Simulation summary

## cubic BiNaRb<sub>2</sub>Br<sub>6</sub> in Fm-3m
r²SCAN+rVV10 results
energy of formation: -1.49 eV per atom

## rhombohedral Ba<sub>3</sub>K<sub>6</sub>P<sub>4</sub> in R3m
PBEsol results
density: 3.08 g/cm³

## tetragonal Be<sub>2</sub>SiSe<sub>4</sub> in I-4
r2SCAN results
energy of formation: -0.71 eV per atom

## tetragonal InRuSc<sub>2</sub> in P4/mmm
r²SCAN, from the Fermi surface results
mean plasma frequency: 4.33 eV

## vacancy-ordered double perovskite ZrTl<sub>2</sub>Cl<sub>6</sub>
r2SCAN results
energy of formation: -1.77 eV per atom

## rhombohedral NbIrAg<sub>2</sub>S<sub>4</sub> in R3m
r2SCAN results
density: 6.70 g/cm³
energy above competing phases: 31 meV/atom
cohesive energy: 4.54 eV/atom

## rhombohedral HgNa<sub>4</sub>P<sub>2</sub> in R-3m
r²SCAN+rVV10 results
net moment: 0.00 μB per atom

## tetragonal MgAc<sub>2</sub>O<sub>4</sub> in I4/mmm
r2SCAN results
energy of formation: -3.41 eV per atom

## LiCaAs in Pnma
r2SCAN results
hole mass in the heaviest direction: 0.85 mₑ
holes' distance to the next band at their edge: 0.10 eV
electrons' least distance to the next band, among the states near their edge: 0.00 eV
holes' least distance to the next band, among the states near their edge: 0.03 eV
mean mass of the heavier carrier in r2SCAN: 0.60 mₑ

## InZrS2 in P-6m2
r2SCAN results
energy of formation: -1.26 eV per atom

## InNbS2 in P-6m2
PBEsol results
resistivity at 300 K of a square wire 8 nm wide: 70.8 μΩ cm

## tetragonal Cu<sub>2</sub>CaSi<sub>2</sub> in I4/mmm
r2SCAN results
energy of formation: -0.43 eV per atom